Crystal & System & Theory & Remark & Seebeck coefficient (1e+18 cm⁻³ doping, 600 K) [uV/K] & Seebeck coefficient (1e+19 cm⁻³ doping, 600 K) [uV/K] & Seebeck coefficient (1e+20 cm⁻³ doping, 600 K) [uV/K] & Seebeck coefficient (1e+21 cm⁻³ doping, 600 K) [uV/K] \\
\hline
β-berlinite (AlPO4) & holes & r2SCAN+SOC & The holes are so heavy that they may hop rather than move in bands, which the calculation assumes & 851 & 653 & 454 & 256 \\